According to GGA-PBEsol, a (001)-oriented NbTl<sub>2</sub>CsTe<sub>4</sub> surface (I-42m, no. 121) (4.5 Å slab) has an electron affinity (EA) of 3.48 eV. According to r2SCAN meta-GGA, a (100)-oriented PbLi<sub>2</sub>GeSe<sub>4</sub> surface (I-42m, no. 121) (6.8 Å slab) has an electron affinity (EA) of 4.24 eV. At the GGA-PBEsol level, the (001) surface of Ba2Si (Pnma) (10.0 Å film) shows an electron affinity (EA) of 1.95 eV. At the r2SCAN meta-GGA level, a (100)-oriented SnAg<sub>2</sub>STe<sub>2</sub> surface (Cmc2<sub>1</sub>, no. 36) (6.6 Å slab) shows an electron affinity (EA) of 4.32 eV. At the HSE06 hybrid DFT level, a (110)-oriented ZnCaBaAs<sub>2</sub> surface (Cmc2<sub>1</sub>, no. 36) (4.2 Å slab) shows an electron affinity (EA) of 1.82 eV. According to HSE06 hybrid DFT, a (100)-oriented AlGaBAs<sub>3</sub> surface (Imm2, no. 44) (9.4 Å slab) has an electron affinity (EA) of 4.57 eV. According to HISS, a two-dimensional structure of AgHS (Aem2, no. 39) (4 ML) has an electron affinity (EA) of 3.31 eV. According to TASK, a (110)-oriented AlAuScLi surface (F-43m, no. 216) (4.5 Å slab) has an electron affinity (EA) of 2.82 eV. According to optB88-vdW, a (100)-oriented InSr<sub>2</sub>As<sub>2</sub> surface (Cmc2<sub>1</sub>, no. 36) (8.6 Å slab) has an electron affinity (EA) of 3.08 eV. According to rVV10, a sheet of As2O3 (C2) (3 layers) has an electron affinity (EA) of 2.69 eV. According to DFT-LDA, a (11-20)-oriented ordered Cs<sub>0.8</sub>K<sub>0.2</sub>H surface (R-3m, no. 166) (6.5 Å slab) has an electron affinity (EA) of 1.09 eV. According to r2SCAN meta-GGA, a sheet of Bi3SbGa2Te9 (Cm) (2 layers) (remark: doubtful) has an electron affinity (EA) of 4.65 eV. According to HSE12s, the (11-20) surface of Cd5SSe3Te (R3m) (8.6 Å film) has an electron affinity (EA) of 3.99 eV. According to HSE06 hybrid DFT, the (100) surface of Ag2TeS (Cmc21) (11.1 Å film) has an electron affinity (EA) of 4.23 eV. According to HSE06 hybrid DFT, a (010)-oriented TiRb<sub>2</sub>F<sub>5</sub> surface (Immm, no. 71) (9.5 Å slab) (remark: doubtful) has an electron affinity (EA) of 3.12 eV. At the HISS level, a two-dimensional structure of CrGe<sub>2</sub>F<sub>6</sub> (P-1, no. 2) (2 ML) shows an electron affinity (EA) of 1.57 eV.